Simulation summary

SevenNet-l3i5+D3(BJ) (machine-learned potential) predicts that InGaO3 (R32) (R3 order with 75% unlike pairs) has an energy relative to the R-3 ordering of 19.08 meV per atom.